* TiNbGe in P$\bar{6}$2m, (10$\bar{1}$0) slab, 5.9-Å-thick slab: DFT-r2SCAN surface energy 2.45 J m⁻²
* WMo$_2$VTe$_8$ in Pmm2, neutral $\mathrm{Vac_{Te}}$ (site 3 of 4), 24-atom simulation cell, with respect to the elemental phases: DFT-r2SCAN (remark: doubtful: it includes the strain energy of another functional's geometry) energy of formation 1.69 eV
* Nb$_2$Co$_3$Sn, (10$\bar{1}$0)-cut slab, ~9 Å thick, indexed on the ordered crystal's axes, outermost Co replaced by Rh: DFT-PBEsol work function Φ 4.45 eV
* TiPd$_5$Cu$_2$ in I4/mmm, (100) slab, 3.9-Å-thick slab: DFT-r2SCAN work function Φ 4.77 eV